Calculated properties

hexagonal Sc3P2S (space group P6_3/mmc), element: S by DFT (r2SCAN) -> average screening-induced shift of the sulfur 2p3/2 level 0.31 eV
Ca2Cu3O5 (space group Cmmm) by r²SCAN+U (remark: without scattering by spins) -> lattice thermal conductivity along the a axis at room temperature from the Boltzmann transport equation with r2SCAN+U 7.84 W/m-K, lattice contribution to the thermal conductivity along b at room temperature (Peierls–Boltzmann equation, r2SCAN with a Hubbard U correction) 5.89 W/m-K, phonon thermal conductivity in the c direction at room temperature from the BTE with r2SCAN+U force constants 5.27 W/m-K, maximum directional κ_L at room temperature from the r2SCAN+U phonon Boltzmann transport equation 7.84 W/m-K, average lattice thermal conductivity of the isotopically pure crystal at room temperature (BTE, r2SCAN+U) 6.38 W/m-K